Calculated properties

the aqueous cleavage of the In-N bond of In(OH)2(H2O)-NHIn(OH)2(H2O) (a cluster model of InN) by HF (3 further explicit waters, etchant at 1 mol/L, a path on which the metal first binds the new group) was studied in B3LYP-D4/C-PCM (remark: this method missed its lab check; the metal has fewer neighbors than in many solids, so may react far more easily than its film; the metal may hold too few waters; ωB97M-V's barriers on metals are below measured ones; forms with a further bridge, which can be much lower, were left out), where its Gibbs energy rise at 25 °C (between the two points that set ωB97M-V's barrier) equals 57.8 kJ/mol.